According to HSE06 on r2SCAN geometries, Mg_i at the threading screw dislocation (b = c) in gallium(III) nitride (P63mc, hexagonal) (Burgers vector b = [0001], ξ ∥ [0001], most stable core structure found, defect spacing of 10.4 Å along the dislocation line) (remark: the same calculation in r2SCAN missed its lab check in Si; the core shifts or is rebuilt, so it depends on the defects' spacing) has a binding energy to the dislocation (positive = attractive) for a mid-gap Fermi level, charge state 0 at the core and +2 in the bulk of 2.32 eV and a binding energy to the dislocation in charge state +2 (positive = attractive) of 2.15 eV.
According to PBEsol ΔSCF on r2SCAN+rVV10 geometries, a Si atom (bonded to 3 H and N) of intact adsorbed SiH3(NMe2) on clean Si(100)-p(2×2) with buckled dimers (areal coverage of 0.85 per square nanometer) (remark: its lab check passed, but had no case like this; at best metastable, as a reacted form is lower) has an EB(Si 2p3/2) (adsorbate-free surface E_vac = 0, calibrated to one experimental line) of 106.10 eV and a ΔBE(Si 2p3/2) vs. the substrate peak of 1.76 eV.
According to GGA-PBEsol, rutile TiO2 codoped with 2 Ga_Ti and 2 Ta_Ti per 8 f.u. (most stable configuration found, cell and ions fully relaxed, Cm symmetry, ideal rutile axes (a ≤ b)) (remark: not checked against measurements; functionals disagree on whether it's polar; the cell is polar, so this may be a frozen ferroelectric's response; undoped rutile TiO2 comes out much too soft; includes local shifts around the defects) has an ionic polarization calculated from formal charges of 5.4 μC/cm2.
According to r2SCAN+rVV10, the reaction HfCl4 → HfCl3* + Cl* (dissociative adsorption) on bare amorphous HfO2 (1.19 nm² cell) (remark: not checked against measurements; one patch of a glass that a learned potential made) has a reaction energy ΔEr with respect to the isolated reactants of -2.63 eV and a reaction energy (from the separated reactants to the product, at the best site found) of -3.80 eV.
At the HISS level, fluorine incorporated in place of oxygen in an amorphous Ga-Zn-O network (Ga-to-Zn ratio of 1 to 1) (O site, d(Ga–O) = 1.84, 1.89 Å and d(Zn–O) = 1.91 Å in the defect-free cell) (remark: a learned potential made the glass; not checked against measurements; one site in one model; includes a lasting rearrangement of the glass) shows a V_O filling energy per ½F2 (charge 0 vacant, +1 occupied, εF at the CBM, negative if energy is released) of -3.81 eV and a V_O filling energy per ½F2 (charge +2 vacant, +1 occupied, εF at the CBM, negative if energy is released) of -5.90 eV.
According to r2SCAN-D4//ωB97X-D3(BJ), the gas-phase dissociative electron attachment e⁻ + WO2(OH)(OtBu) → WO(OH)(OtBu)⁻ + O (remark: not checked against measurements) has a thermodynamic threshold energy at 0 K of 6.71 eV.
According to rev-vdW-DF2, SiCl2I2* dissociation to SiCl2I* + I* over the hexagonal MoSi2(10-11) surface with Si termination (remark: this method missed its lab check; the surface itself rearranges) has a reaction barrier measured from the adsorbed reactant of 0.43 eV and a saddle-point energy with respect to the gaseous reactant of -0.22 eV.
At the binary-encounter-Bethe (BEB) theory on Hartree-Fock orbitals with an ωB97M-V threshold level, gaseous GaH2Ph (name: dihydrido(phenyl)gallium) (remark: not checked against measurements) shows a total ionization cross section at an incident electron energy of 10 eV of 0.272 Å², a total ionization cross section at an incident electron energy of 12 eV of 1.13 Å², a total ionization cross section at an incident electron energy of 15 eV of 2.93 Å², a total ionization cross section at an incident electron energy of 20 eV of 6.32 Å², a total ionization cross section at an incident electron energy of 30 eV of 11.3 Å² and a total ionization cross section at an incident electron energy of 50 eV of 15.3 Å².